Computed values

compound; case; method; remark; mean Bader charge per cation in cation plane 13 [e]; mean Bader charge per cation in cation plane 14 [e]; mean Bader charge per cation in cation plane 15 [e]; mean Bader charge per cation in cation plane 16 [e]
a shorted capacitor of tetragonal (P4mm) PbZr0.5Ti0.5O3 (001) between Pd(001) electrodes; 16 cation planes thick, ending in (Zr,Ti)O2 below and PbO above, ordered alloy, fcc Pd strained to fit the film, single domain, polarized toward the top interface, planes counted from the interface that the polarization points away from; r2SCAN+rVV10; not checked against measurements; 2.45; 1.40; 2.44; 1.02